Compound  Case  Method  Remark  ¹⁷O NMR quadrupolar coupling parameter C_Q [MHz]  η_Q
a-InGaZnO4 (low density, 4.75 g/cc)  O atom (neighbours Ga at 1.84 Å (which has 3 O), Zn at 1.87 Å (4 O), Zn at 1.92 Å (4 O); 2.97 Å from the defect) at an O vacancy holding one H (charge -1; as H on metal; the missing O was bonded to 1 Ga and 3 Zn; nearest metals Ga at 1.7 Å, Zn at 1.8 Å, Zn at 2.1 Å, Ga at 3.7 Å and In at 3.7 Å)  LAK on r2SCAN geometries  such values missed their lab check; a learned potential made the glass; it may ionize in a larger cell; metals trap two of the electrons, and in HSE06 such forms are almost never as stable as charge +1  4.56  0.38